First-principles data

| crystal | system | method | remark | energy of the transition state less that on the clean surface, both relative to the gas [eV] |
|---|---|---|---|---|
| reaction Ru(C2H5)Cp(CO)2* → RuCp(CO)2* + C2H5* on Ru(10-15) precovered with 1.8 (Cp) per nm² | 1.69 nm² cell | r2SCAN+rVV10//rev-vdW-DF2 | the same calculation in rev-vdW-DF2 missed its lab check on clean surfaces' barriers; the barrier may be far too high, as the path may not begin at the reactant's lowest pose; it binds differently on the clean surface | 0.41 |
| surface reaction MoOCl4(ads) + Al(ads) → MoOCl3(ads) + AlCl(ads) on Mo(110) bearing 14.3 preadsorbed Al per nm² | 1.12 nm² cell | RPBE//rev-vdW-DF2 | only an estimate, as no saddle converged; the clean surface's value is doubtful | 2.41 |
| reaction Rh(MeCp)(chd)* → Rh(cyclo[CH2CHCHCHCHCH])(MeCp)* + H* on Rh(211) precovered with 11.2 H per nm² | 1.78 nm² cell, chd: 1,3-cyclohexadiene | RPBE//rev-vdW-DF2 | the barrier may be too low, as DFT didn't follow the whole path; DFT didn't follow the whole path; the clean surface's value is doubtful; it binds differently on the clean surface | 1.41 |